Computed values

Crystal & Symmetry & System & Theory & Remark & Result \\
\hline
InGa$_2$Te$_2$Se & Cm, no. 8 & biaxial ε$_∥$ = +3%, (001) plane & TASK & - & computed direct band gap 1.762 eV \\
NbMn4Cd & F-43m & - & PBEsol & - & magnetization M 0.40 μB per atom \\
Nb$_4$VRu & P4/mmm, no. 123 & - & PBEsol & - & bulk modulus 209 GPa \\
MoSiSb & I4mm & - & PBEsol & - & ρ × λ (directional average) 10.09 10⁻¹⁶ Ω m²; resistivity–mean free path product in the basal plane 11.33 10⁻¹⁶ Ω m²; product of resistivity and electron mean free path along the c direction 8.272 10⁻¹⁶ Ω m²; Poisson's ratio (Hill) 0.248; aggregate compressional wave velocity V$_P$ 5.646 km s⁻¹; transverse sound velocity v$_t$ of the polycrystalline aggregate 3.269 km s⁻¹ \\
SrCaAgSb & F$\bar{4}$3m, no. 216 & - & r2SCAN0 & doubtful & computed direct band gap 0.803 eV \\
In$_4$Al$_2$PSb$_5$ & P3m1, no. 156 & - & LDA & - & ΔH$_f$ -0.10 eV/atom \\
Sr$_3$Lu$_2$Ag$_2$O$_5$Se$_2$ & I4/mmm, no. 139 & - & LDA & - & computed band gap E$_g$ 0.98 eV \\
Ni3PdO4 & Fmmm & - & LDA & doubtful: it includes the strain energy of another functional's geometry & alloy formation enthalpy from the P42/mmc parent compounds PdO and NiO 9.304 meV per atom \\
MgHfNi$_2$ & Fm$\bar{3}$m, no. 225 & - & r²SCAN & without LO-TO splitting & highest optical phonon frequency at Γ 304 cm⁻¹ \\
Ti4CN2 & I4/mmm & - & HSE06 & - & computed band gap E$_g$ 0.00 eV \\
HfNbVN$_3$ & Cm, no. 8 & - & PBEsol & - & electron-phonon resistivity at 300 K 38.8 μΩ cm \\
ordered Hf$_{0.5}$Zr$_{0.5}$S$_2$ & P2/m, no. 10 & -1% [010] uniaxial strain & CAM-B3LYP & - & computed direct band gap 4.426 eV \\